{"formula": "InGaZnO₄ (amorphous)", "case": "O atom (bonded to 2 Ga and 1 Zn; 2.80 Å from the defect) at an O vacancy holding two H (charge 0; as two H on metals; the missing O was bonded to 1 Ga and 3 Zn; nearest metals Zn at 1.7 Å, Zn at 1.9 Å, Zn at 2.5 Å, Ga at 3.1 Å and In at 3.4 Å)", "xc": "r2SCAN", "remark": "such values missed their lab check; a learned potential made the glass", "NQCC C_Q for ¹⁷O [MHz]": 3.30, "quadrupole asymmetry parameter η": 0.72}